## Sb2S3 (Pnma), +0.75% uniaxial strain along [010]
PBE+D3(BJ) results
remark: without LO-TO splitting
top zone-centre optical mode: 324 1/cm